Within LAK + Boltzmann transport with a constant mean free path, Nb2SnC MAX phase (at the r2SCAN equilibrium geometry) (remark: not checked against measurements) is found to have a [ρ(B) − ρ(0)]/ρ(0) (orbital, B ⊥ J, mean of three axes, Bλ = 100 T nm) of 0.65 %, a [ρ(B) − ρ(0)]/ρ(0) (orbital, B ⊥ J, mean of three axes, Bλ = 1000 T nm) of 23 %, a longitudinal orbital magnetoresistance Δρ/ρ at Bℓ = 100 T nm, averaged over three axes of 0.22 % and a longitudinal orbital magnetoresistance Δρ/ρ at Bℓ = 1000 T nm, averaged over three axes of 6.3 %.
Within HSE06 + Boltzmann transport with a constant mean free path, LaPtAl (Pnma) (structure optimized with r2SCAN, axes chosen so that c > a > b) (remark: not checked against measurements) is found to have a [ρ(B) − ρ(0)]/ρ(0) (orbital, B ⊥ J, mean of three axes, Bλ = 100 T nm) of 3.6 %, a [ρ(B) − ρ(0)]/ρ(0) (orbital, B ⊥ J, mean of three axes, Bλ = 1000 T nm) of 87 %, a longitudinal orbital magnetoresistance Δρ/ρ at Bℓ = 100 T nm, averaged over three axes of 1.8 % and a longitudinal orbital magnetoresistance Δρ/ρ at Bℓ = 1000 T nm, averaged over three axes of 32 %.
Sr10Al4Si6O (Immm) (crystal structure from r²SCAN, cell edges a, b, c in order of increasing length) was studied in HSE06 + Boltzmann transport with a constant mean free path (remark: not checked against measurements), where its [ρ(B) − ρ(0)]/ρ(0) (orbital, B ⊥ J, mean of three axes, Bλ = 100 T nm) equals 1.5 %, its [ρ(B) − ρ(0)]/ρ(0) (orbital, B ⊥ J, mean of three axes, Bλ = 1000 T nm) equals 95 %, its longitudinal orbital magnetoresistance Δρ/ρ at Bℓ = 100 T nm, averaged over three axes equals 1.4 % and its longitudinal orbital magnetoresistance Δρ/ρ at Bℓ = 1000 T nm, averaged over three axes equals 65 %.
YNi2P2 (I4/mmm) (at the r2SCAN equilibrium geometry) was studied in HSE06 + Boltzmann transport with a constant mean free path (remark: not checked against measurements), where its [ρ(B) − ρ(0)]/ρ(0) (orbital, B ⊥ J, mean of three axes, Bλ = 100 T nm) equals 0.52 %, its [ρ(B) − ρ(0)]/ρ(0) (orbital, B ⊥ J, mean of three axes, Bλ = 1000 T nm) equals 16 %, its longitudinal orbital magnetoresistance Δρ/ρ at Bℓ = 100 T nm, averaged over three axes equals 0.40 % and its longitudinal orbital magnetoresistance Δρ/ρ at Bℓ = 1000 T nm, averaged over three axes equals 11 %.